Calculated properties

* InAuLi (space group No. 194): DFT (r2SCAN) bulk modulus 68 GPa